{"compound": "triclinic WSBr4", "space_group": "P-1, No. 2", "system": "at 0.5 GPa", "method": "LDA", "conduction-band effective mass [m_0]": 3.16}
{"compound": "rhombohedral PbZnTe2", "space_group": "R3m, No. 160", "system": "biaxially strained by -1% in the (0001) plane", "method": "rVV10", "conduction-band effective mass [m_0]": 0.33}
{"compound": "monoclinic CdHgZn2Te4", "space_group": "Pm, No. 6", "method": "GGA-PBEsol", "conduction-band effective mass [m_0]": 0.04}
{"compound": "monoclinic C4H3BrN2", "space_group": "P21/c, No. 14", "system": "at 1 GPa", "method": "MS-B86bl", "conduction-band effective mass [m_0]": 5.36}
{"compound": "orthorhombic GaAlSe3", "space_group": "Cmc21, No. 36", "system": "biaxially strained by -1.2% in the (010) plane", "method": "r²SCAN+D3(BJ)", "conduction-band effective mass [m_0]": 0.38}
{"compound": "orthorhombic PNS2Cl6", "space_group": "Immm, No. 71", "method": "r²SCAN+D3(BJ)", "conduction-band effective mass [m_0]": 0.76}
{"compound": "monoclinic Rb2KNaCu2Sb2", "space_group": "Pm, No. 6", "method": "GGA-PBEsol", "remark": "doubtful: it relaxed to a cell whose proportions differ from the given one's by over 8%", "conduction-band effective mass [m_0]": 0.49}
{"compound": "tetragonal ordered Al0.8Ga0.2P", "space_group": "I-4, No. 82", "system": "in the unit cell of Al4GaAs5", "method": "GGA-PBEsol", "remark": "doubtful", "conduction-band effective mass [m_0]": 0.35}